First-principles data

Crystal, Symmetry, System, Theory, WF [eV]
Fe₇Al₁₂ (1-11) surface, "P-1, triclinic", -, DFT-PBEsol, 4.33
La₃SbN₂ (001) surface, "Pmmn, orthorhombic", -, r²SCAN+rVV10, 2.45
CaNi₂O₄ (130) surface, "Cmcm, orthorhombic", -, DFT-r2SCAN, 4.19
Y₄GeS₃ (01-15) surface, "R-3m, rhombohedral", -, DFT-r2SCAN, 3.22
RbCu₂S₃ (150) surface, "Cmcm, orthorhombic", -, DFT-r2SCAN, 4.00
HoCd4, Imma, (121) surface, DFT-r2SCAN, 3.79
LiFe₆Ge₄ (10-11) surface, "R-3m, rhombohedral", -, DFT-r2SCAN, 4.18
V₃C (010) surface, "Cmcm, orthorhombic", -, DFT-r2SCAN, 4.28
EuGa4, I4/mmm, (112) surface, DFT-r2SCAN, 3.92
Mn2Pd3, I4/mmm, (110) surface, DFT-r2SCAN, 4.41
Ta₂NbRe (111) surface, "Fm-3m, cubic", -, DFT-r2SCAN, 3.67
orthorhombic Mn2B, Fddd, (100) surface, DFT-r2SCAN, 4.48
TiWN2, P4/mmm, (110) surface, DFT-r2SCAN, 3.27
La₃Pd₄Zn₄ (114) surface, "Immm, orthorhombic", -, DFT-r2SCAN, 3.33
MgTi₄Co₅ (0001) surface, "R-3m, rhombohedral", -, DFT-PBEsol, 3.84
CeN, Fm-3m, (210) surface, DFT (LDA), 2.22
Rh2CuZn3, Cmmm, (110) surface, DFT-r2SCAN, 4.31
LiFeP (001) surface, "P4/nmm, tetragonal", -, DFT-r2SCAN, 2.66
Zr₃NiO (001) surface, "Cmcm, orthorhombic", NSP calculation, DFT-r2SCAN, 3.13
TiNb₂C₃ (10-1) surface, "C2/c, monoclinic", -, DFT-r2SCAN, 3.63
VWO4, Pbcn, (111) surface, DFT-r2SCAN, 4.40
FeGaGe (010) surface, "Fddd, orthorhombic", -, DFT-r2SCAN, 4.44
La₂NiGa (100) surface, "P2₁/m, monoclinic", NSP calculation, r²SCAN+rVV10, 2.86
Th₃B₂C₃ (11-1) surface, "P2/m, monoclinic", -, DFT-PBEsol, 2.81